Calculated properties

formula  symmetry  case  theory  remark  highest zone-center phonon frequency [cm⁻¹]
RbHS  Cmcm  biaxially strained by +1% in the (001) plane  DFT-r2SCAN  without LO-TO splitting  2639